Calculated properties

At the HISS + one-dimensional multiphonon theory with HSE06 coupling level, a Ga self-interstitial in wurtzite gallium mononitride (P63mc, no. 186) (net spin 1 μB at charge +2 and 0 μB at charge +1) (remark: one vibration describes it poorly; near or past the s-wave limit, so it only shows fast capture; such values missed their lab check badly, and real capture can be far faster) shows a direct multiphonon electron capture cross-section at 300 K, charge state +2 of 5.4e-14 cm².

At the r2SCAN + one-dimensional multiphonon theory with HSE06 coupling level, Zr-site Si in monoclinic zirconium(IV) oxide (P21/c, no. 14) (net spin 1 μB at charge -1 and 0 μB at charge -2) (remark: a lower electronic state was found; one charge would lose its carrier to a band; such values missed their lab check badly, and real capture can be far faster) shows a direct multiphonon electron capture cross-section at 300 K, charge state -1 of 1.6e-19 cm².